First-principles data

Crystal  System  Theory  Remark  Result
amorphous Si2N2O with 1.7 NH2, 3.4 OH and 3.4 NH per nm²  reaction O-H* + Hf(MeCp)2Me(OMe) → O-Hf(MeCp)2(OMe)* + CH4 (Hf(MeCp)2Me(OMe) = methoxo(methyl)bis(methylcyclopentadienyl)hafnium), 1.18 nm² cell  r2SCAN+rVV10  its edge-sharing tetrahedra may be unusually reactive; one patch of a glass that a learned potential made; the slab has a lower form  bond distance of the new Hf-O bond in the final state 2.02 Å
clean W(110) surface  MoO2Br2 adsorbed, supercell area of 1.13 nm²  r2SCAN+rVV10  a lower, reacted state exists  molecular adsorption energy (negative if bound) -5.62 eV
bare amorphous HfO2 surface  reaction Ru(tmm)(CO)3 → Ru(tmm)(CO)2* + CO (Ru(tmm)(CO)3 = tricarbonyl(trimethylenemethane)ruthenium), supercell area of 1.19 nm²  HSE06-D3(BJ)//r2SCAN+rVV10  r2SCAN+rVV10 missed its lab check on barriers; one patch of a glass that a learned potential made; the adsorbed molecule has a nearly broken bond  barrier height measured from the adsorbed state 1.45 eV
clean (100)-oriented TiN surface  reaction [C8H17S]* + MoCl5 → Cl* + [C8H17S]MoCl4 at a full inhibitor layer of 1-octanethiol (bound by OctSH → C8H17S* + ½ H2; 5.6 per nm²), less one molecule per cell,, supercell area of 1.78 nm²  rev-vdW-DF2//r2SCAN+rVV10  not checked against measurements; the reference layer relaxed to a lower form  ΔE_rxn (separated reactants → separated products) 0.00 eV
Si(100)-(2×1) with one Si–OH and one Si–H per dimer and all Si–OH sites along the same edge of the row  reaction O-[C3H9Si]* + HfCl4 → O-HfCl3* + [C3H9Si]Cl at a full inhibitor layer of (dimethylamino)trimethylsilane (bound by SiMe3(NMe2) + H* → SiC3H9* + C2H7N; 3.4 per nm²), supercell area of 1.18 nm²  HSE06-D3(BJ)//r2SCAN+rVV10  not checked against measurements; from a constrained structure, not a true saddle  energy of the transition state with respect to the separated reactants 2.94 eV; barrier height measured from the adsorbed state 3.35 eV
clean Cu(111) surface  reaction HfCp(NMe2)3 → C11H22HfN3* + H* (by C-H scission; HfCp(NMe2)3 = (cyclopentadienyl)tris(dimethylamido)hafnium) at a full inhibitor layer of octylphosphonic acid (bound by OctPO3H2 → PC8H18O3* + ½ H2; 5.4 per nm²), less one molecule per cell,, 1.48 nm² periodic slab, gas held at 10 Pa  transition-state theory on optB88-vdW//r2SCAN+rVV10  not checked against measurements; a surface atom is drawn up, over an unknown barrier; from a constrained structure, not a true saddle; its electronic state is in doubt; the reference layer relaxed to a lower form; with estimated vibrations  lg(k/s⁻¹) for the reaction starting from the adsorbed state, 250 °C -30.3
native oxide of molybdenum, modeled as amorphous MoO3 with 4.1 OH per nm²  reaction Ru(tmm)(CO)3 → Ru(tmm)(CO)2* + CO (Ru(tmm)(CO)3 = tricarbonyl(trimethylenemethane)ruthenium) at a full inhibitor layer of butylphosphonic acid (bound by BuPO3H2 + OH* → PC4H10O3* + H2O; 3.4 per nm²), less one molecule per cell,, supercell area of 1.46 nm²  r2SCAN+rVV10  not checked against measurements; one patch of a glass that a learned potential made; the reference layer relaxed to a lower form  reaction energy to the adsorbed products, relative to the separated reactants 1.40 eV
bare cubic-phase TaN(100) with a distortion  reaction [C2H5O]* + Hf(NMe2)4 → NMe2* + [C2H5O]Hf(NMe2)3 (Hf(NMe2)4 = tetrakis(dimethylamido)hafnium) at a full inhibitor layer of ethanol (bound by EtOH → C2H5O* + ½ H2; 7.8 per nm²), less one molecule per cell,, supercell area of 1.54 nm²  optB88-vdW//r2SCAN+rVV10  not checked against measurements; a structure isn't fully relaxed; from a constrained structure, not a true saddle; its electronic state is in doubt; the ideal slab's distortion is peculiar to this cell  energy of the transition state with respect to the separated reactants 4.18 eV; barrier height measured from the adsorbed state 5.07 eV
hydroxylated (-111) surface of monoclinic ZrO2, with 4.5 bridging OH groups per nm²  reaction MoO2(acac)2 → MoO2(acac)* + acac* (MoO2(acac)2 = bis(acetylacetonato)dioxomolybdenum), supercell area of 1.33 nm²  HSE06-D3(BJ)//r2SCAN+rVV10  r2SCAN+rVV10 missed its lab check on barriers; a lower path may exist; includes a rearrangement of the surface; the saddle may be that of another motion  barrier height measured from the adsorbed state 0.86 eV
dimerized Ge(100)-(2×1) surface saturated with one H atom per dimer atom  Si2H6 adsorbed, 1.28 nm² periodic slab, gas held at 10 Pa  transition-state theory on rev-vdW-DF2//r2SCAN+rVV10  not checked against measurements  log10(θ) at adsorption-desorption equilibrium for the intact molecule, 250 °C, reactions ignored -8.8
SiOCH, modeled as methylated amorphous SiO2 with 2.8 Si-CH3 and 1.4 OH per nm²  reaction O-H* + Cu(dmap)2 → O-Cu(dmap)* + Hdmap (Cu(dmap)2 = bis(1-dimethylamino-2-propoxo)copper), 1.45 nm² periodic slab, gas held at 10 Pa  transition-state theory on ωB97M-V//r2SCAN+rVV10  r2SCAN+rVV10 missed its lab check on sticking probabilities; one patch of a glass that a learned potential made; the slab may have a lower form  Arrhenius activation energy referenced to the adsorbed state at 250 °C 0.36 eV; lg(k/s⁻¹) for the reaction starting from the adsorbed state, 250 °C 9.3; log10(k_−1/s⁻¹) for the reverse step at 250 °C 11.2; log10 of the reactive sticking coefficient at 250 °C -0.1
clean Mo(110) surface  H2 adsorbed on a full inhibitor layer of N,N-dimethylaniline (bound by PhNMe2 → C8H10N* + ½ H2; 2.0 per nm²), supercell area of 1.54 nm²  r2SCAN+rVV10  -  minimum distance between hydrogen atoms of the molecule and surface hydrogen atoms 2.34 Å; adsorbate net charge from Bader analysis -0.01 e